Calculated properties

LDA (VWN) predicts that copper oxide (CuO) [P42/mmc] (+4.5% biaxial strain in the (100) plane, other dimensions held) has a density of electronic states g(E) within roughly 0.2 eV on either side of the Fermi level of 0.585 states/eV per atom and a ⟨vF⟩ of 2.796 10⁵ m/s.

vdW-DF3-opt1 predicts that NiAs-type NbS [P63/mmc] (-3% biaxial strain in the (10-10) plane) has a density of electronic states g(E) within roughly 0.2 eV on either side of the Fermi level of 0.599 states/eV per atom, a ⟨vF⟩ of 5.526 10⁵ m/s, a strain energy of 26.47 meV atom⁻¹ and an average in-plane stress (tensile positive) of -9.812 GPa.

DFT-LDA gives intermetallic V5Ni [P2/m] (+1.5% biaxial strain in the (001) plane) a density of electronic states g(E) within roughly 0.2 eV on either side of the Fermi level of 1.180 states/eV per atom, a strain energy of 4.726 meV atom⁻¹ and an average in-plane stress (tensile positive) of 4.034 GPa.

DFT (PBEsol) predicts that intermetallic YPd2Sn [Fm-3m] (at 5 GPa) has a density of electronic states g(E) within roughly 0.2 eV on either side of the Fermi level of 0.505 states/eV per atom, a ⟨vF⟩ of 5.053 10⁵ m/s, a directionally averaged bare plasma frequency of 4.355 eV and a bulk resistivity × MFP, directional mean of 14.45 10⁻¹⁶ Ω m².

DFT (r2SCAN) predicts that SnTa2S4Se2 [C2/m] has a density of electronic states g(E) within roughly 0.2 eV on either side of the Fermi level of 0.168 states/eV per atom.

DFT (PBEsol) gives Sc2TeSe3 [P-4m2] a density of electronic states g(E) within roughly 0.2 eV on either side of the Fermi level of 0.229 states/eV per atom.

r2SCAN+SOC gives intermetallic MgRuAl [Pmmm] a density of electronic states g(E) within roughly 0.2 eV on either side of the Fermi level of 0.344 states/eV per atom, a largest atomic spin magnetic moment of 0.349 μ_B and a highest atom-resolved orbital moment mL in absolute value of 0.023 μ_B.

DFT (PBEsol) gives Sr2In2PAs [P-6m2] a density of electronic states g(E) within roughly 0.2 eV on either side of the Fermi level of 0.623 states/eV per atom.

LDA (VWN) gives ZnNi2Sb [Fm-3m] (on the lattice of MgNi2Sb) a density of electronic states g(E) within roughly 0.2 eV on either side of the Fermi level of 0.394 states/eV per atom, a ⟨vF⟩ of 6.200 10⁵ m/s and a largest atomic spin magnetic moment of 0.000 μ_B.

r2SCAN+SOC predicts that B5P3BiSb [R3m] has a density of electronic states g(E) within roughly 0.2 eV on either side of the Fermi level of 0.066 states/eV per atom.

mBEEF gives intermetallic HfTiZnCu [P4mm] a density of electronic states g(E) within roughly 0.2 eV on either side of the Fermi level of 0.410 states/eV per atom and a ⟨vF⟩ of 4.332 10⁵ m/s.

LAK predicts that TaSi3Ge4 [Pm] has a density of electronic states g(E) within roughly 0.2 eV on either side of the Fermi level of 0.510 states/eV per atom.